Q: What does transition-state theory on r2SCAN+rVV10 (no better than guessing on published processes) give for the initial uptake of tricarbonyl(trimethylenemethane)ruthenium after the inhibitor acetylacetone (enol) (100 Pa; a full layer wherever it stays) on bare Ru(0001) surface relative to amorphous SiO2 with 4.1 OH nm⁻² (under 10 Pa of precursor) (remark: this method missed its lab check on sticking probabilities; first steps on ideal surfaces, not a film's selectivity; one patch of a glass that a learned potential made; the reference surface relaxed to a lower form; the slab has a lower form; this approach missed its lab check on selectivity; uptake on Ru(0001) is rough)?
A: The log10 of the uptake selectivity for Ru(0001) over SiO2 (ratio of rates) at 150 °C is -0.3.